First-principles data

[ωB97X-D3(BJ)] the reactant complex of the gas-phase reaction Si(CH3)3(OCH3) + Si(OH)(CH3)(OSiH3)2 → Si(CH3)(OSiH3)2(OSi(CH3)3) + CH3OH, singlet; second reactant: a molecular model of a silanol beside a methyl; surface modeled: a low-k organosilicate: entropy minus the summed entropies of the isolated reactants, all at 1 bar and 298 K = -194.9 J/(mol K), Hirshfeld group charge Q of the atoms originating from the first reactant = 0.12 e
[r2SCAN + Boltzmann transport with a constant mean free path] IrPdB [Fdd2], r2SCAN structure, axes c < a < b (remark: this method missed its lab check; the bands' parts of the mean Hall coefficient nearly cancel, so unequal scattering could change even its sign): apparent charge-carrier density from the modulus of the mean Hall constant at 295 K = 4.01 ×10²² cm⁻³, Hall mobility per nanometre of carrier mean free path (T = 295 K) = 0.928 cm²/Vs
[ωB97X-D3(BJ)] gaseous SiF(OMe)⁺, doublet, cation of: fluoro(methoxo)silicon: Si–F separation = 1.550 angstrom, Si–O separation = 1.549 angstrom, F–Si–O angle = 119 deg
[rev-vdW-DF2] O abstraction from adsorbed cyclo[CH(O)CHCHCHCH] by the Mo(111) surface to form Cp(ads) and O(ads) (remark: not checked against measurements): reaction energy at infinite separation of the adsorbed species = -1.40 eV
[HSE06] a regular O atom near the interface of amorphous HfO2 on amorphous InGaZnO4, 0.7 Å into the amorphous InGaZnO4 from interface 1, total charge +1, reaction: O-H → H on another O, sought towards the channel's middle (remark: one path at one site in one model; not checked against measurements): Ea,fwd = 0.71 eV, barrier height for the reverse reaction = 0.73 eV, ΔE_rxn = -0.02 eV
[ωB97X-D3(BJ)] gaseous CFBr2I⁻, doublet, anion of: dibromofluoroiodomethane: Hirshfeld spin population ρ_spin of each Br = 0.09, Hirshfeld Nα − Nβ for the I atom = 0.43
[harmonic transition-state theory on rev-vdW-DF2] surface reaction AlClI3_ads → AlI3_ads + Cl_ads on NiAl(110), Al/Ni termination (remark: this method missed its lab check on barriers; no saddle was found on the path): lg(k_rev/s⁻¹) at 300 °C, site-normalised, unit coverages = 11.2
[rev-vdW-DF2] the reaction SiI2N(CH3)2* → SiIN(CH3)2* + I* on Si-terminated hexagonal MoSi2(10-11) (remark: not checked against measurements; the surface itself rearranges): reaction energy at infinite separation of the adsorbed species = -0.94 eV
[optB88-vdW//rev-vdW-DF2] CH2CHCH adsorbed on the Pt(111) surface (remark: the same calculation in rev-vdW-DF2 missed its lab check): formation energy relative to CH4(g) and H2(g) = 2.30 eV
[PBE0-D3(BJ) on r2SCAN+rVV10 geometries] non-crystalline Si4O5N2, reaction Si-N + H2O → Si-OH + H-N of one molecule with one Si-N bond, lowest found in a search over such bonds (remark: barely checked against measurements; a learned potential made the glass; probably about 0.2 eV too low, to judge by coupled cluster on molecules; the attacked bond doesn't fully break): transition-state energy relative to the gas-phase molecule and pristine glass = 0.04 eV
[r2SCAN] Al on Ga's site with added F near the interface of amorphous SiO2 on amorphous InGaZnO4 (model 2), 6.4 Å into the amorphous InGaZnO4 from interface 1 (remark: one site in one model; includes a wider rearrangement of the stack; its depth differs with its charge; not checked against measurements): binding energy of F relative to a free F atom (positive if bound), Fermi level at the VBM of amorphous InGaZnO4 = 2.75 eV
[LAK + Landauer transport] Σ99 (557)[1-10] symmetric tilt grain boundary in rock-salt TiN (remark: the same calculation in r2SCAN missed its lab check on pure metals' clean boundaries): resistance-area product = 1.01 fΩ m², average electron reflection coefficient = 56.9 %, areal Landauer conductance = 0.5658 ×10¹⁵ S/m²
[r2SCAN+rVV10] α-cristobalite SiO2(101) surface with a single-silanol density of 4.9 nm⁻², reaction O-SiMe2(NMe2)* + OH → O-SiMe(NMe2)(OH)* + Me (ligand's substitution by a radical; following O-H* + SiMe2(NMe2)2 → O-SiMe2(NMe2)* + HNMe2; the grafted Si is bonded to one O of the surface), 1.63 nm² cell (remark: not checked against measurements): overall reaction energy, from separated reactants to separated products = -2.00 eV
[HSE06 on r2SCAN+rVV10 geometries] 2H-WSe2 (space group P63/mmc) with Nb replacing 4.17% of the W atoms (6.7×10²⁰ cm⁻³), bulk layered crystal, periodic array of neutral dopants, at the undoped r2SCAN+rVV10 lattice, no spin-orbit coupling (remark: not checked against measurements): energy of the conduction valley at 0.25 of the way from K to H relative to the band edge (undoped host) = 0.256 eV, change on doping in the energy of the conduction valley at 0.25 of the way from K to H relative to the band edge = 0.018 eV, depth of the valence valley at K below the valence band edge (undoped host) = 0.190 eV, change on doping in the depth of the valence valley at K below the valence band edge = -0.018 eV
[transition-state theory on r2SCAN+rVV10] Ru(0001) surface with a full monolayer of hydrogen adsorbed at fcc sites, reaction aniline → C6H6N* + H* (by C-H scission), 1.01 nm² cell, gas at 10 Pa (remark: this method missed its lab check on sticking probabilities; assumes that the H is carried off; with estimated vibrations): log₁₀ of the net reaction rate per surface site (s⁻¹) at 150 °C, side reactions ignored = -15.9, log₁₀ of the net reaction rate per surface site (s⁻¹) at 250 °C, side reactions ignored = -12.9, log₁₀ of the net reaction rate per surface site (s⁻¹) at 350 °C, side reactions ignored = -10.8, log₁₀ of the net reaction rate per surface site (s⁻¹) at 450 °C, side reactions ignored = -9.3
[r2SCAN-D4//PBE0-D3(BJ)] the gas-phase reaction Sc(acac)3 → Sc(acac)2 + acac, acac: acetylacetonato (remark: not checked against measurements; the functionals disagree widely): bond dissociation enthalpy, ΔH_298 = 422.4 kJ mol⁻¹
[r2SCAN] amorphous InGaZnO4 (cooled at 270 K/ps), Zn atom (neighbours O at 1.97, 1.98, 2.07 and 2.10 Å; nearest metal Ga at 2.83 Å; 4.38 Å from the defect) at an O vacancy (charge +1; the missing O was bonded to 1 In, 1 Ga and 2 Zn; nearest metals Ga at 1.6 Å, Zn at 2.1 Å, In at 2.3 Å, Zn at 2.7 Å and Ga at 3.4 Å) (remark: not checked against measurements; a learned potential made the glass; the structure isn't a minimum in HSE06; the isotropic part lacks core polarization; this form is never the stable one in HSE06): isotropic ⁶⁷Zn hyperfine coupling constant = 10.6 MHz, principal ⁶⁷Zn hyperfine coupling constant of smallest magnitude = 10.2 MHz, ⁶⁷Zn hyperfine coupling Ayy (intermediate-magnitude principal value) = 10.6 MHz, principal ⁶⁷Zn hyperfine coupling constant of largest magnitude = 10.8 MHz
[ωB97M-V//ωB97X-D3(BJ)] gas-phase dissociation In(CH2tBu)Cl2⁺ → InCl2⁺ + CH2tBu (remark: not checked against measurements; the ion is at best metastable): ΔE of dissociation at 0 K = 1.63 eV
[r2SCAN+rVV10] clean (110)-oriented RuAl surface, surface Ru atom (bonded to 6 Al and 4 Ru, and to C of the adsorbate; 0.1 Å above the adsorbate-free surface's top heavy atom; one of 2 alike) beside reacted tricarbonyl(2,3-dimethylbutadiene)ruthenium (split into C8H10O2Ru (on Al and Ru) and CO (on Ru)), coverage 1.00 per nm² (remark: other products may be lower): shortest Ru–Al bond length = 2.55 angstrom, largest bond length d(Ru–Al) = 2.65 angstrom, Ru-Ru bond length (min) = 2.93 angstrom, maximum bond distance r_max(Ru–Ru) = 3.02 angstrom, distance from surface Ru to the bonded C atom of the adsorbate = 2.06 angstrom
[RPBE + defect scattering theory] Ti5Si3 [P6_3/mcm], off-center Cl on the Ti site, the 4d Ti site (remark: not checked against measurements; only the initial slope, as a whole at.% may add far less): average residual resistivity per at.% over crystal directions, dilute limit = 121 μΩ cm per at.%
[r2SCAN] 4H-SiC, interstitial Mo (Mo_i), 4H polytype, neutral: molybdenum–silicon separation for the 4th to 6th closest neighbouring silicon atoms = 2.48 angstrom, bond-stretching force constant k between Mo and its 4th through 6th closest Si atoms = 4.0 eV/Å²
[r2SCAN+rVV10] Cl-covered Si(001)-2×1, reaction SiCl2(g) + Cl* → SiCl3* (insertion in a surface bond) at a surface Ge atom next to Si, 2.36 nm² cell: ΔE_ZPE of the intrinsic activation barrier (adsorbed state → TS) = 0.00 eV, zero-point correction to ETS, with the separated reactants as the zero of energy = 0.02 eV, zero-point vibrational contribution to ΔE_ads in the pre-reaction state = 0.02 eV, ZPE correction to the reaction energy, separated reactants → product = 0.07 eV
[HSE06 on r2SCAN geometries] amorphous InGaZnO_x (In/Ga/Zn molar ratio 4/1/1), O atom (bonded to 3 In and 1 Zn; 3.34 Å from the defect) at an O vacancy holding one H (charge +1; as H on metal; the missing O was bonded to 3 In and 1 Ga; nearest metals In at 2.2 Å, In at 2.3 Å, Zn at 2.8 Å, In at 2.8 Å and Ga at 3.3 Å) (remark: such values missed their lab check; a learned potential made the glass; the sign means little, as η is near 1): ¹⁷O quadrupolar coupling constant C_Q = -1.89 MHz
[RPBE on r2SCAN+rVV10 geometries] short-circuited TaN(111)/Pca2_1-Hf0.5Zr0.5O2(001)/TaN(111) heterostructure with each electrode terminated by its Ta plane, 8 cation planes thick, ordered alloy, rock-salt TaN strained to fit the film, abrupt single-domain model, polarization counted from cubic fluorite (remark: the same calculation in HSE06 missed its lab check; an electrode reconstructed): electron SBH at the interface on the tail side of the polarization vector = 0.95 eV, electron injection barrier at the electrode to which the polarization points = 1.54 eV, Φp (P pointing away from the interface) = 3.23 eV, hole SBH at the interface on the head side of the polarization vector = 2.63 eV